Computed values

Ba$_2$Ga$_3$Si [Fmmm], point defect Al$_{Si}$, 1 in 4
functional: r2SCAN
cell parameter a: 8.723 angstrom
b: 10.27 angstrom
unit-cell parameter c: 15.14 angstrom
⟨d⟩ from the doped site to its 3 NNs: 2.533 angstrom
change in cell volume per atom: 1.431 %

CoFe [P4mm], point defect Cu$_{Co}$ (site 3 of 4), 1 in 16
functional: PBEsol
cell parameter a: 2.798 angstrom
unit-cell parameter c: 11.24 angstrom
⟨d⟩ from the doped site to its 8 NNs: 2.445 angstrom
change in cell volume per atom: 0.235 %

As$_2$F$_2$OSr$_2$Ti$_2$ [I4/mmm], point defect Mn$_{Ti}$, 25% Mn
functional: PBEsol
cell parameter a: 3.987 angstrom
unit-cell parameter c: 19.27 angstrom
⟨d⟩ from the doped site to its 2 NNs: 1.968 angstrom
change in cell volume per atom: -1.210 %

L12 Ni3Ge [Pm-3m], Mo substituting for Ge, 11.1% Mo
functional: r2SCAN
cell parameter a: 3.540 angstrom
⟨d⟩ from the doped site to its 12 NNs: 2.498 angstrom
change in cell volume per atom: 0.614 %